## pristine InP (110) facet, surface In atom (bonded to 3 P, and to O of the adsorbate; 0.5 Å below the adsorbate-free surface's top heavy atom) beside intact adsorbed RuO4, surface coverage 0.68 nm⁻²
r2SCAN ΔSCF on r2SCAN+rVV10 geometries results
remark: its lab check passed, but had no case like this; partly dissociated, with a bond stretched by over 18%; its calibration, in a metal, may not carry over; at best metastable, as a reacted form is lower
binding energy Eb of the indium 3d5/2 level with respect to the vacuum level of the surface without adsorbates (calibrated to one measured line): 449.42 eV

## bixbyite (Ia-3) In2O3 with a hydroxylated (111) face carrying bridging OH at an areal density of 3.4 nm⁻², surface In atom (bonded to 5 O; 1.3 Å below the adsorbate-free surface's top heavy atom) beside the adsorbed product of the step O-H* + ZrCp(NMe2)3 → O-Zr(C5H5)(NMe2)2* + HNMe2, surface coverage 0.56 nm⁻²
HSE06 ΔSCF on r2SCAN+rVV10 geometries results
remark: its lab check passed, but had no case like this; its calibration, in a metal, may not carry over; the product may have lower forms
binding energy Eb of the indium 3d5/2 level with respect to the vacuum level of the surface without adsorbates (calibrated to one measured line): 448.46 eV

## OH-terminated amorphous InGaZnO4 (6.9 OH nm⁻²), In atom (bonded to 3 N, and to O of the surface) of intact adsorbed In(NMe2)3, surface coverage 0.86 nm⁻²
r2SCAN ΔSCF on r2SCAN+rVV10 geometries results
remark: its lab check passed, but had no case like this; one small patch, and a learned potential made the glass; the surface is metastable, as it has a lower form; its calibration, in a metal, may not carry over
binding energy Eb of the indium 3d5/2 level with respect to the vacuum level of the surface without adsorbates (calibrated to one measured line): 450.16 eV

## α-cristobalite SiO2(101) surface with 4.9 single silanol groups per nm², In atom (bonded to 3 Br, and to O of the surface) of intact adsorbed InBr3, surface coverage 0.61 nm⁻²
HSE06 ΔSCF on r2SCAN+rVV10 geometries results
remark: its lab check passed, but had no case like this; its calibration, in a metal, may not carry over
binding energy Eb of the indium 3d5/2 level with respect to the vacuum level of the surface without adsorbates (calibrated to one measured line): 451.69 eV

## pristine InAs (110) facet, surface In atom (bonded to 3 As, and to F of the adsorbate; 0.4 Å below the adsorbate-free surface's top heavy atom) beside the adsorbed product of the step WF6 → WF5* + F*, surface coverage 0.64 nm⁻²
HSE06 ΔSCF on r2SCAN+rVV10 geometries results
remark: its lab check passed, but had no case like this; its calibration, in a metal, may not carry over; the product may have lower forms
binding energy Eb of the indium 3d5/2 level with respect to the vacuum level of the surface without adsorbates (calibrated to one measured line): 448.95 eV

## amorphous HfO2 with 6.7 OH per nm², In atom (bonded to 3 Cl, and to 2 O of the surface) of intact adsorbed InCl3, coverage 0.84 per nm²
PBEsol ΔSCF on r2SCAN+rVV10 geometries results
remark: its lab check passed, but had no case like this; one small patch, and a learned potential made the glass; its calibration, in a metal, may not carry over
binding energy Eb of the indium 3d5/2 level with respect to the vacuum level of the surface without adsorbates (calibrated to one measured line): 449.97 eV

## (0001)-oriented wurtzite-phase ZnO, surface-hydroxylated to 5.6 bridging OH groups/nm², In atom (in C5H13InNO; bonded to C and O, and to 2 O of the surface) of the adsorbed product of the step O-InMe(dmp)* + H2O → O-In(OH)(dmp)* + CH4 (earlier: InMe2(dmp) binds at O-H and loses Me as CH4; dmp = 3-dimethylaminopropyl), surface coverage 0.92 nm⁻²
PBEsol ΔSCF on r2SCAN+rVV10 geometries results
remark: its lab check passed, but had no case like this; the slab has an unscreened polarization field; the slab's own field lowers the top's lines by roughly 0.2 eV against the substrate's; its calibration, in a metal, may not carry over; the product may have lower forms
binding energy Eb of the indium 3d5/2 level with respect to the vacuum level of the surface without adsorbates (calibrated to one measured line): 447.39 eV